Calculated properties

gaseous germanium tetrafluoride (GeF4), Ge atom (bonded to 4 F), isolated molecule | RPBE ΔSCF on r²SCAN+rVV10 geometries (remark: a 3p hole stands in for the 3d one) | Ge 3d5/2 BE (vs. E_vac, one-point calibration to experiment) 40.81 eV | Ge 3d5/2 core-level shift with respect to Ge bound to 4 H atoms in gaseous GeH4 3.96 eV
gaseous tetrakis(dimethylamino)germane (Ge(NMe2)4), Ge atom (bonded to 4 N), isolated molecular species | RPBE ΔSCF on r²SCAN+rVV10 geometries (remark: a 3p hole stands in for the 3d one) | Ge 3d5/2 BE (vs. E_vac, one-point calibration to experiment) 35.83 eV | Ge 3d5/2 core-level shift with respect to Ge bound to 4 H atoms in gaseous GeH4 -1.02 eV
Si0.5Ge0.5(100), with OH on each dimer's Si and H on its Ge, on alternate sides of the row, surface Ge atom (bonded to H, 2 Si and Ge; 1.6 Å below the surface's top heavy atom; one of 2 alike) | r²SCAN ΔSCF on r²SCAN+rVV10 geometries (remark: one random arrangement of the alloy; a 3p hole stands in for the 3d one) | Ge 3d5/2 BE (vs. E_vac, one-point calibration to experiment) 33.48 eV | E_B(Ge 3d5/2) − E_B(substrate Ge 3d5/2) 0.17 eV | initial-state Ge 3d5/2 chemical shift referenced to the substrate signal -0.03 eV | final-state (screening) contribution to the Ge 3d5/2 binding energy shift from the substrate line 0.20 eV
gaseous germanium tetraiodide (GeI4), Ge atom (bonded to 4 I), isolated molecule | RPBE ΔSCF on r²SCAN+rVV10 geometries (remark: a 3p hole stands in for the 3d one) | Ge 3d5/2 BE (vs. E_vac, one-point calibration to experiment) 37.84 eV | Ge 3d5/2 core-level shift with respect to Ge bound to 4 H atoms in gaseous GeH4 0.99 eV
bare Ge(100), with buckled dimers (p(2×2)), surface Ge atom (bonded to 3 Ge, and to Zn of the adsorbate; 0.4 Å below the adsorbate-free surface's top heavy atom) beside reacted ZnEt2 (split into C2H5Zn (on Ge) and C2H5 (on Ge)), coverage 0.78 per nm² | HSE06 ΔSCF on r²SCAN+rVV10 geometries (remark: its lab check passed, but had no case like this; a 3p hole stands in for the 3d one; other products may be lower) | Ge 3d5/2 binding energy (referenced to the vacuum level of the adsorbate-free surface, calibrated to one measured line) 33.48 eV | E_B(Ge 3d5/2) − E_B(substrate Ge 3d5/2) -0.34 eV
gaseous tetraethylgermane (GeEt4), Ge atom (bonded to 4 C), isolated molecular species | RPBE ΔSCF on r²SCAN+rVV10 geometries (remark: a 3p hole stands in for the 3d one) | Ge 3d5/2 BE (vs. E_vac, one-point calibration to experiment) 34.92 eV | Ge 3d5/2 core-level shift with respect to Ge bound to 4 H atoms in gaseous GeH4 -1.93 eV
clean rutile GeO2(110) surface | HSE06 ΔSCF on r²SCAN+rVV10 geometries (remark: its lab check passed, but had no case like this; a 3p hole stands in for the 3d one) | vacuum-referenced Ge 3d5/2 XPS binding energy of the interior component at a depth of roughly 6 Å (calibrated to a single measured peak) 38.74 eV
gaseous bis(1-dimethylamino-2-methyl-2-propoxo)germanium (Ge(dmamp)2), Ge atom (bonded to 2 O and N), isolated molecular species | PBEsol ΔSCF on r²SCAN+rVV10 geometries (remark: a 3p hole stands in for the 3d one) | Ge 3d5/2 BE (vs. E_vac, one-point calibration to experiment) 34.72 eV | Ge 3d5/2 core-level shift with respect to Ge bound to 4 H atoms in gaseous GeH4 -2.13 eV
hydroxylated α-cristobalite SiO2(101) (single silanols, 4.9 OH/nm²), Ge atom (bonded to 4 F, and to O of the surface) of intact adsorbed GeF4, surface coverage 0.61 nm⁻² | PBEsol ΔSCF on r²SCAN+rVV10 geometries (remark: its lab check passed, but had no case like this; a 3p hole stands in for the 3d one; at best metastable, as a reacted form is lower) | Ge 3d5/2 binding energy (referenced to the vacuum level of the adsorbate-free surface, calibrated to one measured line) 39.07 eV
gaseous bis(bis(trimethylsilyl)amido)germanium (Ge(hmds)2), Ge atom (bonded to 2 N), isolated molecular species | HSE06 ΔSCF on r²SCAN+rVV10 geometries (remark: a 3p hole stands in for the 3d one) | Ge 3d5/2 BE (vs. E_vac, one-point calibration to experiment) 35.81 eV | Ge 3d5/2 core-level shift with respect to Ge bound to 4 H atoms in gaseous GeH4 -1.04 eV
bare Ir(111), Ge atom (in GeH3; bonded to 3 H, and to Ir of the surface) of the adsorbed product of the step GeH4 → GeH3* + H*, coverage 0.98 per nm² | PBEsol ΔSCF on r²SCAN+rVV10 geometries (remark: its lab check passed, but had no case like this; a 3p hole stands in for the 3d one; the product may have lower forms) | Ge 3d5/2 XPS peak position on a Fermi-referenced binding-energy scale calibrated with one measured line 28.67 eV
O(2×2)/Ru(0001) surface with hcp-site O at 1/4 ML coverage, Ge atom (in Cl2Ge; bonded to 2 Cl, and to O and Ru of the surface) of reacted GeCl4 (split into Cl2Ge (on O and Ru) and 2 × Cl (on Ru)), surface coverage 0.99 nm⁻² | PBEsol ΔSCF on r²SCAN+rVV10 geometries (remark: its lab check passed, but had no case like this; a 3p hole stands in for the 3d one; other products may be lower) | Ge 3d5/2 XPS peak position on a Fermi-referenced binding-energy scale calibrated with one measured line 30.07 eV
bare Si(100), with buckled dimers (p(2×2)), Ge atom (in Cl2Ge; bonded to 2 Cl, and to Si of the surface) of reacted GeCl4 (split into Cl2Ge (on Si) and 2 × Cl (on Si)), coverage 0.85 per nm² | r²SCAN ΔSCF on r²SCAN+rVV10 geometries (remark: its lab check passed, but had no case like this; a 3p hole stands in for the 3d one; other products may be lower; less sure, as electrons probably drifted into a level that the hole pulls down) | Ge 3d5/2 binding energy (referenced to the vacuum level of the adsorbate-free surface, calibrated to one measured line) 35.70 eV
adsorbate-free W(110), Ge atom (in GeH; bonded to H, and to 4 W of the surface) of reacted GeH4 (split into GeH (on W) and 3 × H (on W)), surface coverage 0.88 nm⁻² | PBEsol ΔSCF on r²SCAN+rVV10 geometries (remark: its lab check passed, but had no case like this; a 3p hole stands in for the 3d one; other products may be lower) | Ge 3d5/2 XPS peak position on a Fermi-referenced binding-energy scale calibrated with one measured line 28.66 eV